r²SCAN gives intermetallic La2Rh2In3 in C2/m, monoclinic a dNN(Rh–In) of 2.78 Å and a dNN(La–Rh) of 2.81 Å.